Simulation summary

compound  space group  method  result
Rb5ThO5 (rubidium thorium oxide)  C2/m, monoclinic  r²SCAN  electron occupation of the 4p subshell per rubidium atom 5.9; occupied Rb 4p band centre relative to EF -10.50 eV; electron occupation of the 6d subshell per thorium atom 1.6; occupied Th 6d band centre relative to EF -1.80 eV; electron occupation of the 5f subshell per thorium atom 0.7; occupied Th 5f band centre relative to EF -0.97 eV
Mn2O(PO4)2  Pnma  r2SCAN+U  electron occupation of the 3d subshell per manganese atom 4.8; mean energy of the filled manganese 3d states measured from the valence band edge -4.20 eV; electron occupation of the 3p subshell per phosphorus atom 1.0; mean energy of the filled phosphorus 3p states measured from the valence band edge -5.26 eV; electron occupation of the 2p subshell per oxygen atom 4.9; mean energy of the filled oxygen 2p states measured from the valence band edge -3.09 eV
β-RbSmMo2O8  -  r²SCAN  electron occupation of the 4p subshell per rubidium atom 6.0; mean energy of the filled rubidium 4p states measured from the valence band edge -8.05 eV; electron occupation of the 5d subshell per samarium atom 1.1; mean energy of the filled samarium 5d states measured from the valence band edge -2.80 eV; electron occupation of the 4d subshell per molybdenum atom 3.4; mean energy of the filled molybdenum 4d states measured from the valence band edge -3.65 eV
HfZr2NiCu2Al3  Amm2, orthorhombic  r²SCAN  electron occupation of the 3d subshell per copper atom 9.6; occupied Cu 3d band centre relative to EF -3.60 eV; electron occupation of the 3p subshell per aluminum atom 2.5; occupied Al 3p band centre relative to EF -2.99 eV
Rb2TlUCl8 (rubidium thallium uranium chloride)  P2/m, monoclinic  r2SCAN+U  electron occupation of the 4p subshell per rubidium atom 6.0; mean energy of the filled rubidium 4p states measured from the valence band edge -9.88 eV; electron occupation of the 6s subshell per thallium atom 2.0; mean energy of the filled thallium 6s states measured from the valence band edge -3.51 eV; electron occupation of the 6p subshell per thallium atom 0.6; electron occupation of the 6d subshell per uranium atom 2.4
Rb2Pt(CO3)2  C2/m, monoclinic  r²SCAN  electron occupation of the 4p subshell per rubidium atom 6.0; mean energy of the filled rubidium 4p states measured from the valence band edge -9.90 eV; electron occupation of the 5d subshell per platinum atom 8.4; mean energy of the filled platinum 5d states measured from the valence band edge -1.80 eV; electron occupation of the 2p subshell per carbon atom 1.4; mean energy of the filled carbon 2p states measured from the valence band edge -7.24 eV
intermetallic La2YPd4Sn3  P-4m2, tetragonal  r²SCAN  electron occupation of the 5d subshell per lanthanum atom 2.0; occupied La 5d band centre relative to EF -1.99 eV; electron occupation of the 4f subshell per lanthanum atom 0.1; occupied La 4f band centre relative to EF -1.74 eV; electron occupation of the 4d subshell per yttrium atom 2.0; occupied Y 4d band centre relative to EF -2.37 eV
YSc2S (yttrium scandium sulfide)  R3m, rhombohedral  r²SCAN  electron occupation of the 4d subshell per yttrium atom 2.2; occupied Y 4d band centre relative to EF -1.15 eV; electron occupation of the 3d subshell per scandium atom 1.9; occupied Sc 3d band centre relative to EF -2.07 eV; electron occupation of the 3p subshell per sulfur atom 4.7; occupied S 3p band centre relative to EF -5.53 eV